First-principles data

[r2SCAN] amorphous Ga-Zn oxide (Ga:Zn = 1:2), O atom (bonded to 2 Ga and 2 Zn; 3.55 Å from the defect) at an O vacancy (charge 0; the missing O was bonded to 1 Ga and 3 Zn; nearest metals Zn at 1.5 Å, Ga at 1.7 Å, Zn at 2.0 Å, Zn at 3.1 Å and Zn at 3.2 Å) (remark: not checked against measurements; a learned potential made the glass; with the core hole its sign may differ): initial-state O 1s binding-energy shift (relative to its element's mean in the defect-free film) = 0.65 eV, initial-state O 1s binding-energy shift (relative to the same atom without the defect) = 0.00 eV
[ωB97M-V//ωB97X-D3(BJ)] intermediate complex in the ligand exchange MoO2Br2 + BH3 → MoH(O)2Br + BH2Br in the gas phase, on the singlet surface, new bonds made with the old ones still present (remark: not checked against measurements): enthalpy at 298 K relative to the separated reactants = -45.3 kJ/mol
[rev-vdW-DF2] hydroxylated monoclinic HfO2(-111), with 2.3 terminal OH and 2.3 bridging OH per nm², band of the antisymmetric Hf-O stretch of O bonded to three Hf (mixed with the antisymmetric Hf-O stretch of O bonded to two Hf; one mode per cell) at the reacting site after the step O-H* + O-HfCl3* → (O)2HfCl2* + HCl (earlier: HfCl4 binds at O-H and loses Cl as HCl), 1.3 nm² cell (remark: not checked against measurements; the product may have lower forms; less sure, as it couples to atoms that were held): infrared intensity (per cell, field normal to the surface) = 13 km/mol
[LAK on r2SCAN geometries] low-density amorphous InGaZnO4 (5.24 g/cm³), Zn atom (bonded to 3 O; to 4 O without the defect; 2.70 Å from the defect) at an O vacancy holding one H (charge +1; as H on metal; the missing O was bonded to 2 Ga and 1 Zn; nearest metals Ga at 1.8 Å, Ga at 2.1 Å, Zn at 2.7 Å, In at 3.6 Å and In at 3.9 Å) (remark: such values missed their lab check; a learned potential made the glass): quadrupole coupling C_Q of ⁶⁷Zn = 54.4 MHz
[r2SCAN] tetragonal zirconium trialuminide in I4/mmm, #139, Co_Zr defect, Al3Zr-type structure (remark: not checked against measurements; it's magnetic in only some functionals): formation energy relative to that of Co's most stable site (extreme Al-rich limit, where a native defect costs no energy) = 0.00 eV, formation energy relative to that of Co's most stable site (extreme Zr-rich limit, where a native defect costs no energy) = 2.91 eV, formation energy relative to that of Co's most stable site (chemical potentials midway between their two extremes) = 1.04 eV
[transition-state theory on r2SCAN-D4//ωB97M-V] gas-phase reaction In(NEtMe)3 + H2S → In(NEtMe)2(SH) + HNEtMe (remark: not checked against measurements; the reactants first form a complex; the barrier from the reactants' complex may be much higher): log10 of the rate per molecule in s⁻¹ under 100 Pa of the co-reactant (200 °C) = 6.3, log10 of the rate per molecule in s⁻¹ under 100 Pa of the co-reactant (300 °C) = 5.4, log10 of the rate per molecule in s⁻¹ under 100 Pa of the co-reactant (400 °C) = 4.9
[PBE0-D3(BJ)/SMD//B3LYP-D4] the aqueous cleavage of the Y-O bond of Y(OH)F(H2O)-OY(OH)2(H2O) (a cluster model of Y2O3) by H3PO4, 3 further explicit waters, etchant at 1 mol/L, a path on which the metal first binds the new group (remark: this method missed its lab check; the change with temperature is unreliable; the vibrations don't confirm a saddle; the metal has fewer neighbors than in many solids, so may react far more easily than its film; the metal may hold too few waters; ωB97M-V's barriers on metals are below measured ones; forms with a further bridge, which can be much lower, were left out): log10 of the Eyring rate per bond in s⁻¹ (80 °C, 1 mol/L of etchant) = 8.3, log10 of the Eyring rate per bond in s⁻¹ (160 °C, 1 mol/L of etchant) = 9.3
[r2SCAN+rVV10] cobalt cluster (n = 3) on a monolayer WSe2 support, most stable structure located, not reacted with the substrate (remark: this method missed its lab check; rests on an intact structure that is metastable against reacting with the surface): binding energy per atom against isolated adatoms (positive if bound) = 0.60 eV, binding energy per atom against free atoms (positive if bound) = 2.31 eV
[PBEsol] PtCd in P4/mmm (remark: not checked against measurements): squared Drude plasma energy (along a) = 43.8 eV², squared Drude plasma energy (along c) = 66.9 eV²
[ωB97M-V//ωB97X-D3(BJ)] gaseous PHBr2, name: dibromophosphine (remark: not checked against measurements): adiabatic ionization energy = 9.40 eV, vertical electron affinity = 0.00 eV, adiabatic electron affinity = 1.56 eV, anion vertical detachment energy = 3.78 eV
[ωB97X-D3(BJ)] gaseous ZnMe(vinyl), name: methyl(vinyl)zinc: Hirshfeld charge on the Zn atom = 0.51 e, Hirshfeld charge on the methyl ligand = -0.24 e, Hirshfeld charge on the vinyl ligand = -0.27 e
[DD-r2SCAN] C in Fd-3m, Al on C's site next to B on C's site, in its lowest form at each charge: lowest principal value of the elastic dipole (positive if it expands the crystal) (charge +1, Fermi level at the valence band top) = 21.9 eV, middle principal value of the elastic dipole (positive if it expands the crystal) (charge +1, Fermi level at the valence band top) = 30.9 eV, highest principal value of the elastic dipole (positive if it expands the crystal) (charge +1, Fermi level at the valence band top) = 39.4 eV
[r2SCAN] alpha-aluminum(III) oxide in R-3c, #167, nearest-neighbor H_i–Si_Al pair, charge 0, atom: O with 1 Si at 1.75 Å and 3 Al at 1.91 to 2.05 Å, 1.8 Å from the defect: Bader charge of O (ground state) = -1.67 e, change in the Bader charge of O (from the perfect crystal) = 0.00 e
[RPBE-D3//r2SCAN+rVV10] NbCl5 on hydroxylated anatase TiO2(001) with 4.7 terminal OH per nm², molecular adsorption, coverage 0.78 nm⁻² (remark: not checked against measurements; the real surface's reconstruction is left out): adsorption energy (negative if bound) = -1.24 eV
[HSE06 on r2SCAN+rVV10 geometries] zinc blende AlN with Nd on 33.3% of the cation sites, stress-free, one quasi-random Al32Nd16N48 cell (remark: not checked against measurements): energy relative to the wurtzite phase = 69.9 meV per formula unit
[r2SCAN] Au in Fm-3m (remark: not checked against measurements): bulk ballistic conductance per area at 300 K (along [110]) = 0.902 ×10¹⁵ S/m²
[HSE06 ΔSCF on r2SCAN geometries] amorphous oxide with a metal composition of In:Ga:Zn = 1:3:6, In atom (with a share of the trapped electrons; neighbours O at 2.18, 2.22, 2.28 and 2.28 Å; nearest metal Zn at 2.94 Å; 2.71 Å from the defect) at interstitial H (charge -1; as a hydroxyl; nearest metals Zn at 2.4 Å, Zn at 2.4 Å, Zn at 2.6 Å, Zn at 2.7 Å and In at 2.7 Å) (remark: not checked against measurements; a learned potential made the glass; it may ionize in a larger cell; metals trap two of the electrons, and in HSE06 such forms are almost never as stable as charge +1; without the cell's charged background, about 0.2 eV higher per unit of positive charge): core-level In 3d binding-energy shift (relative to its element's mean in the defect-free film) = -0.96 eV
[PBEsol on HSE06 geometries] bilayer of a-HfO2 on top of a-In2O3, O vacancy with added 2 F (charge 0; 0.8 Å into the amorphous In2O3 from the interface; nearest its centre are F at 1.1 Å, F at 1.4 Å and In at 1.8 Å) in a stack (remark: atoms' shifts narrowly missed their lab check; one small model of the interface): initial-state In 3d binding-energy shift caused by the defect (one atom 3.7 Å from the defect's centre) = -0.25 eV, initial-state O 1s binding-energy shift caused by the defect (one atom 3.8 Å from the defect's centre, the lower in value of 2 sorts there) = -0.08 eV, initial-state O 1s binding-energy shift caused by the defect (one atom 3.8 Å from the defect's centre, the higher in value of 2 sorts there) = 0.02 eV, initial-state O 1s binding-energy shift caused by the defect (one atom 3.9 Å from the defect's centre) = -0.09 eV, initial-state O 1s binding-energy shift caused by the defect (one atom 4.0 Å from the defect's centre) = -0.59 eV, initial-state In 3d binding-energy shift caused by the defect (one atom 4.3 Å from the defect's centre) = -0.05 eV
[rev-vdW-DF2] Mo(NtBu)2(NMe2)2 adsorbed on TiN(111), with a full layer of O in the places of the next N, coverage 0.68 per nm², intact (remark: not checked against measurements; an idealized termination; a bond of the surface opens): adsorption energy (negative if bound) = -1.72 eV
[PBEsol ΔSCF on r2SCAN+rVV10 geometries] pristine Ir(111), surface Ir atom (bonded to 9 Ir, and to Cl of the adsorbate; level with the adsorbate-free surface's top heavy atom; one of 4 alike) beside reacted InCl3 (split into Cl2In (on Ir) and Cl (on Ir)), 0.98 nm⁻² coverage (remark: its lab check passed, but had no case like this; other products may be lower): core-level Ir 4f7/2 binding energy (from the Fermi level, calibrated to one measured line) = 60.50 eV, core-level Ir 4f7/2 binding-energy shift (relative to the substrate's own line) = -0.31 eV
[LDA + Landauer transport] Σ27 (115)[1-10] symmetric tilt grain boundary in CsCl-type RuAl (remark: the same calculation in r2SCAN missed its lab check on pure metals' clean boundaries; its magnetic state is unsure): specific resistance of one spin channel alone (spin up) = 1.40 fΩ m², specific resistance of one spin channel alone (spin down) = 1.40 fΩ m²
[transition-state theory on ωB97M(2)//PBE0-D3(BJ)] the gas-phase reaction GaH2Et → GaH3 + C2H4 (remark: not checked against measurements): log10 of the high-pressure rate constant in s⁻¹ (200 °C) = -3.2, log10 of the high-pressure rate constant in s⁻¹ (300 °C) = -0.5, log10 of the high-pressure rate constant in s⁻¹ (400 °C) = 1.5
[scalar-relativistic MP2] two-atom system of uncharged Co and Ba in free space, lowest-energy electronic solution found, vs. two non-interacting atoms (remark: not checked against measurements): interaction energy (1 Å apart) = 144.7 eV, interaction energy (1.1 Å apart) = 86.85 eV, interaction energy (1.2 Å apart) = 52.06 eV, interaction energy (1.3 Å apart) = 30.44 eV, interaction energy (2.2 Å apart) = 0.389 eV
[r2SCAN] diamond cubic Si in Fd-3m, Te on Si's site next to interstitial O, charge +2, C1 but nearly Cs symmetry, local vibrational mode: the highest of 2, an asymmetric Si-O-Si stretch: isotope shift of the harmonic wavenumber (¹⁸O in place of ¹⁶O at the defect's O) = -52.1 cm-1